Simulation summary

## Si dangling bond (three Si back bonds) near the interface of Hf0.5Zr0.5O2/SiO2/Si(001), depth 0.7 Å in the Si, lower (001) face against SiO2, interface 4
DFT-r2SCAN results
remark: one site in one model; one charge is only metastable; a lower electronic state wasn't relaxed; the same calculation in HSE06 failed its lab check
+1/0 CTL with respect to the VBM of Si: -0.20 eV

## gas-phase dissociative ionization e⁻ + MeCN → CMe⁺ + N + 2 e⁻, parent molecule: acetonitrile
r2SCAN-D4//ωB97X-D3(BJ) results
thermochemical threshold at 0 K: 17.66 eV

## InGaZnO4 in a low-density amorphous state at 5.53 g/cm³, O atom (neighbours Ga at 1.80 Å (which has 4 O), Zn at 1.91 Å (4 O), Zn at 2.01 Å (4 O), Zn at 2.33 Å (4 O); 2.69 Å from the defect) at interstitial H (charge -1; as H on metal; nearest metals Zn at 1.7 Å, Zn at 1.9 Å, Zn at 2.1 Å, Ga at 2.7 Å and Zn at 2.7 Å)
LAK on r2SCAN geometries results
remark: such values missed their lab check; a learned potential made the glass; usually not the lowest form at this charge; the sign means little, as η is near 1
¹⁷O NMR quadrupolar coupling parameter C_Q: -3.52 MHz
EFG asymmetry parameter η: 0.90

## Si0.5Ge0.5(100)-(2×1), with one F on each dimer atom, etch step (*Si)SiF3 + HF(g) → *SiH + SiF4(g) (HF breaking the last Si-Si back bond; once the site has reacted with 2 F2), initial bond lengths of one Si at the site: Si–F 1.56, 1.59 and 1.60 Å, Si–Si 2.34 Å, 1.22 nm² surface cell
r2SCAN+rVV10 results
remark: one random arrangement of the alloy
ΔZPE of adsorption before reaction: 0.07 eV
zero-point correction to ΔE_r, non-interacting reactants to non-interacting products: 0.01 eV

## gas-phase reaction Ni(dmap)2 → Ni(dmap)(CH3) + CH3N(CH3)CH2CHO, dmap: 1-dimethylamino-2-propoxide
RPBE//PBE0-D3(BJ) results
remark: not checked against measurements; a ground state's spin is unsure
reaction enthalpy at 298 K: 166.0 kJ/mol

## OH-covered Cu2O(100) (5.6 bridging OH per nm²), a model for native Cu oxide, reaction O-[C4H12NSi]* + Hf(NMe2)4 → O-Hf(NMe2)3* + [C4H12NSi]NMe2 (Hf(NMe2)4 = tetrakis(dimethylamido)hafnium) at a full inhibitor layer of bis(dimethylamino)dimethylsilane (bound by SiMe2(NMe2)2 + H* → SiC4H12N* + C2H7N; 1.4 per nm²), 1.43 nm² surface unit cell
r2SCAN+rVV10 results
remark: an unconfirmed saddle; other bonds change too
interatomic distance between the reacting silicon and nitrogen atoms at the transition state: 3.81 Å
interatomic distance between the reacting hafnium and oxygen atoms at the transition state: 3.22 Å
interatomic distance between the reacting silicon and oxygen atoms at the transition state: 1.63 Å
interatomic distance between the reacting hafnium and nitrogen atoms at the transition state: 2.04 Å

## the reaction AlH3F* → AlH2F* + H* on Al-terminated γ-TiAl(110)
harmonic transition-state theory on RPBE//rev-vdW-DF2 results
remark: a bond is so stretched that an adsorbate may be little more than its pieces
200 °C forward rate constant, log10(k/s⁻¹): 10.4
300 °C forward rate constant, log10(k/s⁻¹): 10.9
400 °C forward rate constant, log10(k/s⁻¹): 11.2
common logarithm of the rate constant of the back reaction in s⁻¹ per site, at 300 °C and unit coverages: 9.3

## gas-phase reaction cyclo[C(CCH)CHCHCHCHCH] → cyclo[C(CCH)CHCCHCHCH] + H
r2SCAN-D4//PBE0-D3(BJ) results
reaction enthalpy at 298 K: 448.7 kJ/mol

## gaseous ZnH
ωB97M-V//PBE0-D3(BJ) results
ground-state spin multiplicity (2S+1): 2

## isolated Cr⁰–Ba⁰ atom pair, lowest-energy state found, classical scattering from the repulsive branch, Ba incident on Cr at rest, as a function of laboratory energy
scalar-relativistic r2SCAN results
remark: not checked against measurements
S_n at 364 eV: 644 eV Å²
S_n at 1092 eV: 1210 eV Å²
S_n at 3641 eV: 2160 eV Å²
S_n at 10923 eV: 3410 eV Å²

## an isolated pair of neutral Be and Rb atoms, lowest electronic state found, relative to the separate atoms
scalar-relativistic Hartree-Fock results
remark: not checked against measurements
potential energy of interaction with the atoms 0.1 Å apart: 10258.7 eV
potential energy of interaction with the atoms 0.125 Å apart: 7099.5 eV
potential energy of interaction with the atoms 0.15 Å apart: 5131.6 eV
potential energy of interaction with the atoms 0.2 Å apart: 2954.5 eV
potential energy of interaction with the atoms 0.25 Å apart: 1891.0 eV
potential energy of interaction with the atoms 0.3 Å apart: 1308.0 eV

## the reaction NO* → N* + O* on Ru/Si-terminated CsCl-type RuSi(110)
rev-vdW-DF2 results
remark: not checked against measurements
energy of reaction with all species adsorbed separately: -1.68 eV